Crystal, Case, Functional, Remark, Result
reaction Rh(CH2CHCHCH2)(Cp)* → Rh(CH2CHCHCH2)* + (Cp)* on Rh(211) precovered with 1.7 (Cp) per nm², periodic surface cell of 1.78 square nanometres, harmonic transition-state theory on optB88-vdW//rev-vdW-DF2, "the same calculation in rev-vdW-DF2 missed its lab check on clean surfaces' barriers; the layer rearranges into a higher form than its reference, and a lower one may exist; the search may have missed a lower arrangement of the layer; may be too fast, as any rise to the separated fragments isn't counted", "log10 of the forward rate constant in s⁻¹ (200 °C) 11.2; log10 of the forward rate constant in s⁻¹ (300 °C) 11.6; log10 of the forward rate constant in s⁻¹ (400 °C) 11.8; log10 of the reaction probability per collision from the gas (300 °C, if the layer doesn't block it) 0.0"
"loss of one H atom from adsorbed HCHO to the Ru(0001) surface, leaving HCO* and H*, at a C2H5 precoverage of 5.9 per nm²", periodic surface cell of 1.02 square nanometres, harmonic transition-state theory on RPBE//rev-vdW-DF2, "the reactant is unbound in this method, so this means little", log10 of the forward rate constant in s⁻¹ (200 °C) 11.5; log10 of the forward rate constant in s⁻¹ (300 °C) 11.9; log10 of the forward rate constant in s⁻¹ (400 °C) 12.1